Calculated properties

When gaseous Ge(MeCp)2 (name: bis(methylcyclopentadienyl)germanium) is calculated with G0W0@ωB97X-D3(BJ)//ωB97X-D3(BJ) (remark: not checked against measurements), the binding energy of occupied level 15 (counted from the highest, with levels of like energy grouped) is 21.1 eV, the binding energy of occupied level 16 (counted from the highest, with levels of like energy grouped) is 22.1 eV, the binding energy of occupied level 17 (counted from the highest, with levels of like energy grouped) is 23.7 eV and the binding energy of occupied level 18 (counted from the highest, with levels of like energy grouped) is 26.6 eV.